First-principles data

crystal & symmetry & system & method & calculated band gap [eV] & expt. \\
\hline
rutile MnF2 & P42/mnm & on the r2SCAN+U structure & G0W0@r2SCAN+U & 6.53 & band gap = 9.0 eV (rutile) \\